| Formula | Space group | System | Method | Specific surface energy [J/m^2] |
|---|---|---|---|---|
| monoclinic Ti3ZrO8 | P2 | (021) facet | r²SCAN | 1.2 |
| monoclinic Ta3BiO9 | Pc | (111) facet | r²SCAN | 0.9 |
| NaTiWCo2As3 | P3m1 | (11-20) surface, no spin | r²SCAN | 1.6 |
| Nb5TcNi2B6 | Cm | (113) surface, no spin | r²SCAN | 3.0 |